First-principles data

According to r2SCAN+rVV10//rev-vdW-DF2, Mo(C6H6)2 on Si-terminated hexagonal MoSi2(10-11) (remark: the same calculation in rev-vdW-DF2 missed its lab check on binding energies) has a harmonic free energy of adsorption at 10 Pa (200 °C) of -0.11 eV, a harmonic free energy of adsorption at 10 Pa (300 °C) of 0.13 eV and a harmonic free energy of adsorption at 10 Pa (400 °C) of 0.38 eV.
At the r2SCAN+rVV10//rev-vdW-DF2 level, adsorbed WOF2 on W(110) (remark: the same calculation in rev-vdW-DF2 missed its lab check on binding energies) shows a harmonic free energy of adsorption at 10 Pa (200 °C) of -3.68 eV, a harmonic free energy of adsorption at 10 Pa (300 °C) of -3.40 eV and a harmonic free energy of adsorption at 10 Pa (400 °C) of -3.12 eV.
According to r2SCAN+rVV10//rev-vdW-DF2, Al(N(CH3)2)F2 adsorbed on Al/Ni-terminated NiAl(110) (remark: the same calculation in rev-vdW-DF2 missed its lab check on binding energies) has a harmonic free energy of adsorption at 10 Pa (200 °C) of -1.16 eV, a harmonic free energy of adsorption at 10 Pa (300 °C) of -0.87 eV and a harmonic free energy of adsorption at 10 Pa (400 °C) of -0.59 eV.
At the rev-vdW-DF2 level, surface-bound CH2NH on aluminum-terminated RuAl(100) (remark: this method missed its lab check on binding energies) shows a harmonic free energy of adsorption at 10 Pa (200 °C) of -0.43 eV, a harmonic free energy of adsorption at 10 Pa (300 °C) of -0.16 eV and a harmonic free energy of adsorption at 10 Pa (400 °C) of 0.11 eV.
According to rev-vdW-DF2, TiI3 adsorbed on Si-terminated C49-TiSi2(021) (axes a < c < b) (remark: this method missed its lab check on binding energies) has a harmonic free energy of adsorption at 10 Pa (200 °C) of -1.62 eV, a harmonic free energy of adsorption at 10 Pa (300 °C) of -1.33 eV and a harmonic free energy of adsorption at 10 Pa (400 °C) of -1.04 eV.
At the r2SCAN+rVV10//rev-vdW-DF2 level, SiCl3CH2CHCH2 adsorbed on Ni-terminated δ-Ni2Si(100) (axes b < a < c) (remark: the same calculation in rev-vdW-DF2 missed its lab check on binding energies) shows a harmonic free energy of adsorption at 10 Pa (200 °C) of -0.53 eV, a harmonic free energy of adsorption at 10 Pa (300 °C) of -0.23 eV and a harmonic free energy of adsorption at 10 Pa (400 °C) of 0.06 eV.
According to optB88-vdW//rev-vdW-DF2, adsorbed CH2NH on Ru(10-15) (remark: the same calculation in rev-vdW-DF2 missed its lab check on binding energies) has a harmonic free energy of adsorption at 10 Pa (200 °C) of -0.98 eV, a harmonic free energy of adsorption at 10 Pa (300 °C) of -0.72 eV and a harmonic free energy of adsorption at 10 Pa (400 °C) of -0.46 eV.
According to rev-vdW-DF2, adsorbed RhCl3 on Rh(111) (remark: this method missed its lab check on binding energies; some starts fell apart, so it may be short-lived) has a harmonic free energy of adsorption at 10 Pa (200 °C) of -3.54 eV, a harmonic free energy of adsorption at 10 Pa (300 °C) of -3.27 eV and a harmonic free energy of adsorption at 10 Pa (400 °C) of -3.00 eV.
According to r2SCAN+rVV10//rev-vdW-DF2, CH3NH2/NiSi(111) with mixed Ni/Si termination (remark: the same calculation in rev-vdW-DF2 missed its lab check on binding energies) has a harmonic free energy of adsorption at 10 Pa (200 °C) of -0.42 eV, a harmonic free energy of adsorption at 10 Pa (300 °C) of -0.17 eV and a harmonic free energy of adsorption at 10 Pa (400 °C) of 0.07 eV.
At the r2SCAN+rVV10//rev-vdW-DF2 level, CO adsorbed on Pt(111) (remark: the same calculation in rev-vdW-DF2 missed its lab check on binding energies) shows a harmonic free energy of adsorption at 10 Pa (200 °C) of -0.96 eV, a harmonic free energy of adsorption at 10 Pa (300 °C) of -0.72 eV and a harmonic free energy of adsorption at 10 Pa (400 °C) of -0.49 eV.
According to r2SCAN+rVV10//rev-vdW-DF2, adsorbed CH3CH2CH2CH3 on Mo(110) (remark: the same calculation in rev-vdW-DF2 missed its lab check on binding energies) has a harmonic free energy of adsorption at 10 Pa (200 °C) of 0.51 eV, a harmonic free energy of adsorption at 10 Pa (300 °C) of 0.74 eV and a harmonic free energy of adsorption at 10 Pa (400 °C) of 0.96 eV.
According to rev-vdW-DF2, CH3C(CH3)O adsorbed on Cu(111) (remark: this method missed its lab check on binding energies) has a harmonic free energy of adsorption at 10 Pa (200 °C) of 0.76 eV, a harmonic free energy of adsorption at 10 Pa (300 °C) of 1.00 eV and a harmonic free energy of adsorption at 10 Pa (400 °C) of 1.23 eV.
According to r2SCAN+rVV10//rev-vdW-DF2, Al(CH3CH(CH2)CH3)2(EtCp) adsorbed on Al/Co-terminated CoAl(110) (remark: the same calculation in rev-vdW-DF2 missed its lab check on binding energies; the program warned about an electronic state; the slab's lower magnetic state isn't used) has a harmonic free energy of adsorption at 10 Pa (200 °C) of -2.00 eV, a harmonic free energy of adsorption at 10 Pa (300 °C) of -1.66 eV and a harmonic free energy of adsorption at 10 Pa (400 °C) of -1.32 eV.
According to RPBE//rev-vdW-DF2, AlH2(CH2CHCH2)/RhAl(110) with mixed Al/Rh termination (remark: the same calculation in rev-vdW-DF2 missed its lab check on binding energies) has a harmonic free energy of adsorption at 10 Pa (200 °C) of -1.20 eV, a harmonic free energy of adsorption at 10 Pa (300 °C) of -0.95 eV and a harmonic free energy of adsorption at 10 Pa (400 °C) of -0.71 eV.
According to rev-vdW-DF2, AlCpCl2 adsorbed on Al-terminated Al3Ta(110) (remark: this method missed its lab check on binding energies) has a harmonic free energy of adsorption at 10 Pa (200 °C) of -1.08 eV, a harmonic free energy of adsorption at 10 Pa (300 °C) of -0.80 eV and a harmonic free energy of adsorption at 10 Pa (400 °C) of -0.53 eV.
At the RPBE//rev-vdW-DF2 level, SiF2 adsorbed on Si-terminated Mo3Si(110) (remark: the same calculation in rev-vdW-DF2 missed its lab check on binding energies) shows a harmonic free energy of adsorption at 10 Pa (200 °C) of -0.27 eV, a harmonic free energy of adsorption at 10 Pa (300 °C) of -0.02 eV and a harmonic free energy of adsorption at 10 Pa (400 °C) of 0.22 eV.
According to rev-vdW-DF2, Ir(EtCp)(CO)2 adsorbed on Ir(111) (remark: this method missed its lab check on binding energies) has a harmonic free energy of adsorption at 10 Pa (200 °C) of -2.16 eV, a harmonic free energy of adsorption at 10 Pa (300 °C) of -1.84 eV and a harmonic free energy of adsorption at 10 Pa (400 °C) of -1.53 eV.
According to RPBE//rev-vdW-DF2, AlClI2 adsorbed on Al/Sc-terminated Al3Sc(111) (remark: the same calculation in rev-vdW-DF2 missed its lab check on binding energies) has a harmonic free energy of adsorption at 10 Pa (200 °C) of 0.17 eV, a harmonic free energy of adsorption at 10 Pa (300 °C) of 0.43 eV and a harmonic free energy of adsorption at 10 Pa (400 °C) of 0.69 eV.
According to r2SCAN+rVV10//rev-vdW-DF2, C2H6 adsorbed on Ru/Si-terminated CsCl-type RuSi(110) (remark: the same calculation in rev-vdW-DF2 missed its lab check on binding energies) has a harmonic free energy of adsorption at 10 Pa (200 °C) of 0.67 eV, a harmonic free energy of adsorption at 10 Pa (300 °C) of 0.86 eV and a harmonic free energy of adsorption at 10 Pa (400 °C) of 1.05 eV.
According to r2SCAN+rVV10//rev-vdW-DF2, surface-bound CH4 on aluminum-terminated θ-CuAl2(001) (remark: the same calculation in rev-vdW-DF2 missed its lab check on binding energies) has a harmonic free energy of adsorption at 10 Pa (200 °C) of 0.66 eV, a harmonic free energy of adsorption at 10 Pa (300 °C) of 0.81 eV and a harmonic free energy of adsorption at 10 Pa (400 °C) of 0.95 eV.
At the RPBE//rev-vdW-DF2 level, adsorbed NO on Co(0001) (remark: the same calculation in rev-vdW-DF2 missed its lab check on binding energies) shows a harmonic free energy of adsorption at 10 Pa (200 °C) of -0.68 eV, a harmonic free energy of adsorption at 10 Pa (300 °C) of -0.44 eV and a harmonic free energy of adsorption at 10 Pa (400 °C) of -0.19 eV.
According to r2SCAN+rVV10//rev-vdW-DF2, CH4/HfN(100) with mixed Hf/N termination (remark: the same calculation in rev-vdW-DF2 missed its lab check on binding energies; the program warned about an electronic state) has a harmonic free energy of adsorption at 10 Pa (200 °C) of 0.63 eV, a harmonic free energy of adsorption at 10 Pa (300 °C) of 0.81 eV and a harmonic free energy of adsorption at 10 Pa (400 °C) of 0.98 eV.
At the r2SCAN+rVV10//rev-vdW-DF2 level, Pt(CH3)2(cod) adsorbed on Si-terminated PtSi(011) (axes b < a < c) (cod: 1,5-cyclooctadiene) (remark: the same calculation in rev-vdW-DF2 missed its lab check on binding energies) shows a harmonic free energy of adsorption at 10 Pa (200 °C) of -1.04 eV, a harmonic free energy of adsorption at 10 Pa (300 °C) of -0.75 eV and a harmonic free energy of adsorption at 10 Pa (400 °C) of -0.45 eV.
According to rev-vdW-DF2, CpH adsorbed on N-terminated ε-TaN(10-11) (remark: this method missed its lab check on binding energies) has a harmonic free energy of adsorption at 10 Pa (200 °C) of -1.29 eV, a harmonic free energy of adsorption at 10 Pa (300 °C) of -0.99 eV and a harmonic free energy of adsorption at 10 Pa (400 °C) of -0.70 eV.